First-principles data

A neutral rubidium monovacancy (8-fold site) in Rb₃PtH₅ [P4/mbm] (36-atom cell) was studied in r2SCAN+D3(BJ)-ATM, where its net spin magnetisation per cell equals 1 μ_B and its maximum local spin moment equals 0.267 μ_B.